First-principles data

PBEsol run on SrAl (10-10) (space group P63/mmc), film thickness 7.7 Å finished: average nearest-neighbor distance = 2.937 Å, film thickness (nucleus to nucleus) = 6.486 Å, shortest interatomic distance d_min = 2.483 Å
HSE06 run on BeGeN2 (100) (space group Pna21), film thickness 10.3 Å finished: average nearest-neighbor distance = 1.715 Å, film thickness (nucleus to nucleus) = 8.505 Å, shortest interatomic distance d_min = 1.562 Å
r2SCAN run on Ca4Sn2N (space group I41/amd), (001) surface, 14.3 Å film finished: average nearest-neighbor distance = 2.638 Å, film thickness (nucleus to nucleus) = 12.21 Å, shortest interatomic distance d_min = 2.296 Å
HSE06 run on Sc2S3 (100) (space group Fddd), film thickness 3.7 Å finished: average nearest-neighbor distance = 2.377 Å, film thickness (nucleus to nucleus) = 3.425 Å, shortest interatomic distance d_min = 2.341 Å
r2SCAN run on TiNb2Ru3 (11-20) (space group P-3m1), film thickness 8.8 Å finished: average nearest-neighbor distance = 2.608 Å, film thickness (nucleus to nucleus) = 6.798 Å, shortest interatomic distance d_min = 2.502 Å
PBEsol run on Mn3Ge (10-11) (space group P63/mmc), film thickness 6.0 Å (remark: doubtful) finished: average nearest-neighbor distance = 2.445 Å, film thickness (nucleus to nucleus) = 5.324 Å, shortest interatomic distance d_min = 2.410 Å
r2SCAN run on VRuIrGa (110) (space group F-43m), film thickness 8.5 Å finished: average nearest-neighbor distance = 2.498 Å, film thickness (nucleus to nucleus) = 6.991 Å, shortest interatomic distance d_min = 2.377 Å
PBEsol run on Ca, (0001) film, thickness ≈ 13 Å, Cd substituted for the outermost Ca finished: average nearest-neighbor distance = 3.205 Å, height difference Δz between the highest and lowest atoms = 7.757 Å, nearest-neighbour distance from a substitution site to the rest of the slab = 3.205 Å
PBEsol run on NiAlNO (100) (space group P4/nmm), film thickness 5.3 Å finished: average nearest-neighbor distance = 1.864 Å, film thickness (nucleus to nucleus) = 3.842 Å, shortest interatomic distance d_min = 1.841 Å
r2SCAN run on Hf3Pt2NiAl3 (10-10) (space group P-62m), film thickness 12.2 Å finished: average nearest-neighbor distance = 2.594 Å, film thickness (nucleus to nucleus) = 10.67 Å, shortest interatomic distance d_min = 2.440 Å
HSE06 run on CuPtBiS3 (001) (space group P212121), film thickness 18.7 Å finished: average nearest-neighbor distance = 2.349 Å, film thickness (nucleus to nucleus) = 17.07 Å, shortest interatomic distance d_min = 2.224 Å
HSE06 run on Ra2TeF2 (100) (space group I4/mmm), film thickness 8.9 Å finished: average nearest-neighbor distance = 2.770 Å, film thickness (nucleus to nucleus) = 6.836 Å, shortest interatomic distance d_min = 2.543 Å
r2SCAN run on CsCu5Se3 (100) (space group Pmma), film thickness 19.8 Å finished: average nearest-neighbor distance = 2.517 Å, film thickness (nucleus to nucleus) = 19.35 Å, shortest interatomic distance d_min = 2.254 Å
r2SCAN run on CaIrP (100) (space group I41md), film thickness 8.3 Å finished: average nearest-neighbor distance = 2.474 Å, film thickness (nucleus to nucleus) = 6.809 Å, shortest interatomic distance d_min = 2.196 Å
r2SCAN run on In5PAsSb3 (space group Imm2), (010) surface, 6.7 Å film finished: average nearest-neighbor distance = 2.698 Å, film thickness (nucleus to nucleus) = 5.194 Å, shortest interatomic distance d_min = 2.554 Å
r2SCAN run on ordered Hf0.5Ti0.5Ni (11-20) (space group R-3m), film thickness 6.2 Å finished: average nearest-neighbor distance = 2.477 Å, film thickness (nucleus to nucleus) = 4.225 Å, shortest interatomic distance d_min = 2.385 Å
r2SCAN run on CdSn3Te4 (space group P4/mmm), (110) surface, 9.3 Å film finished: average nearest-neighbor distance = 3.012 Å, film thickness (nucleus to nucleus) = 6.327 Å, shortest interatomic distance d_min = 2.900 Å
HSE06 run on Ba2AlSiP (010) (space group P21/m), film thickness 17.3 Å finished: average nearest-neighbor distance = 2.658 Å, film thickness (nucleus to nucleus) = 15.26 Å, shortest interatomic distance d_min = 2.276 Å
r2SCAN run on ordered Hg0.2Zn0.8S0.6Te0.4 (11-20) (space group R3m), film thickness 4.1 Å finished: average nearest-neighbor distance = 2.339 Å, film thickness (nucleus to nucleus) = 2.848 Å, shortest interatomic distance d_min = 2.247 Å
r2SCAN run on LaIr4B4 (001) (space group P42/n), film thickness 4.0 Å finished: average nearest-neighbor distance = 2.131 Å, film thickness (nucleus to nucleus) = 2.382 Å, shortest interatomic distance d_min = 2.013 Å
PBEsol run on LiYCu2P2, (10-10) film, thickness ≈ 14 Å, Au substituted for the outermost Cu finished: average nearest-neighbor distance = 2.434 Å, height difference Δz between the highest and lowest atoms = 12.80 Å, nearest-neighbour distance from a substitution site to the rest of the slab = 2.341 Å
r2SCAN run on ordered Ta0.5Nb0.5C (101) (space group I41/amd), film thickness 4.0 Å finished: average nearest-neighbor distance = 2.033 Å, film thickness (nucleus to nucleus) = 3.037 Å, shortest interatomic distance d_min = 1.985 Å
HSE06 run on AgCdInS3 (010) (space group Cm), film thickness 4.1 Å finished: average nearest-neighbor distance = 2.420 Å, film thickness (nucleus to nucleus) = 2.823 Å, shortest interatomic distance d_min = 2.387 Å
HSE06+D3 run on Hf2SnS6 (space group P-31m), sheet, 1L finished: average nearest-neighbor distance = 2.547 Å, height difference Δz between the highest and lowest atoms = 2.894 Å, unit cell dimension a = 6.299 Å